DFT results

Q: What does DFT (PBEsol) give for the (10-10) surface of Ca2YGa6 [P6/mmm] (19.0 Å film)?
A: The density of states within about 0.2 eV of the Fermi level is 0.515 states/eV per atom.

Q: What does DFT (r2SCAN) give for a (001)-oriented monoclinic Cr-Rh-Pt compound Cr2Rh3Pt4 surface [C2/m] (15.3 Å film) (remark: not the ground state; doubtful)?
A: The density of states within about 0.2 eV of the Fermi level is 1.103 states/eV per atom, the spin polarisation near the Fermi level is 35.44 % and the largest spin moment on one atom is 3.215 μB.

Task: estimate the hybrid DFT (HSE06) result for a (100)-oriented tetragonal Ir-Al compound Ir4Al surface [I4/m] (9.0 Å film).
Answer: density of states within about 0.2 eV of the Fermi level 0.511 states/eV per atom

Q: What does DFT (PBEsol) give for a (100) film of Pt4Ni5 (about 8 Å thick ({110} on the underlying cubic axes), with Cu for the outermost Ni)?
A: The density of states within about 0.2 eV of the Fermi level is 1.483 states/eV per atom, the spin polarisation near the Fermi level is -36.09 % and the largest spin moment on one atom is 0.580 μB.

Q: What does DFT (PBEsol) give for a (010) film of GdSi (gadolinium monosilicide) (about 8 Å thick, with La for the outermost Gd)?
A: The density of states within about 0.2 eV of the Fermi level is 0.651 states/eV per atom, the spin polarisation near the Fermi level is -7.54 % and the largest spin moment on one atom is 7.112 μB.

Task: estimate the DFT (PBEsol) result for a (10-10)-oriented hexagonal Zr-V-Co compound Zr2VCo3 surface [P6_3/mmc] (13.0 Å film).
Answer: density of states within about 0.2 eV of the Fermi level 1.240 states/eV per atom

Task: estimate the DFT (PBEsol) result for a (110)-oriented tetragonal Ta-Ni-Al compound TaNi4Al5 surface [P4/mmm] (4.0 Å film) (remark: doubtful).
Answer: density of states within about 0.2 eV of the Fermi level 0.595 states/eV per atom

Q: What does DFT (PBEsol) give for a (010)-oriented monoclinic Ca-Ag compound Ca5Ag surface [C2/m] (7.7 Å film)?
A: The density of states within about 0.2 eV of the Fermi level is 1.150 states/eV per atom.

Q: What does vdW-DF3-opt2 give for a (11-20)-oriented trigonal Rh-Co-Cu-Al compound RhCoCu2Al6 surface [P3m1] (8.1 Å film) (remark: doubtful)?
A: The density of states within about 0.2 eV of the Fermi level is 0.464 states/eV per atom.

Q: What does DFT (r2SCAN) give for a (100) film of YbCu2Si2 (about 8 Å thick, with Ag for the outermost Cu)?
A: The density of states within about 0.2 eV of the Fermi level is 0.389 states/eV per atom.

Task: estimate the PBEsol+SOC result for TbNi2B2C [I4/mmm].
Answer: density of states within about 0.2 eV of the Fermi level 1.467 states/eV per atom, largest spin moment on one atom 5.718 μB and largest orbital moment on one atom, in size 1.495 μB

Task: estimate the r2SCAN+SOC result for trigonal La-Y-Ga-Al compound LaYGa2Al2 [P-3m1].
Answer: density of states within about 0.2 eV of the Fermi level 0.468 states/eV per atom

Task: estimate the DFT (PBEsol) result for tetragonal Zr-Pd-Zn compound ZrPd5Zn4 [P4/mmm].
Answer: density of states within about 0.2 eV of the Fermi level 0.456 states/eV per atom

Q: What does DFT (r2SCAN) give for a (110) film of Mn-Ni-Ga compound MnNi3Ga (about 8 Å thick (on the ordered crystal's own axes), with Pt for the outermost Ni) (remark: doubtful: the cells may differ in a second way, such as a distortion that only some of them made, so their differences needn't come from the stated change)?
A: The density of states within about 0.2 eV of the Fermi level is 0.622 states/eV per atom, the spin polarisation near the Fermi level is -23.98 % and the largest spin moment on one atom is 4.145 μB.

Q: What does HSEsol give for rhombohedral barium palladium copper phosphide Ba2Pd6CuP [R-3m]?
A: The density of states within about 0.2 eV of the Fermi level is 0.150 states/eV per atom.

Q: What does hybrid DFT (HSE06) give for a (100)-oriented monoclinic calcium palladium antimonide Ca2Pd3Sb2 surface [C2/m] (5.0 Å film) (remark: doubtful)?
A: The density of states within about 0.2 eV of the Fermi level is 0.399 states/eV per atom.